First-principles data

- CuZn<sub>6</sub> (space group Fm-3m, No. 225): DFT (PBEsol) electronic density of states near the Fermi level (within about 0.2 eV) 0.308 states/eV per atom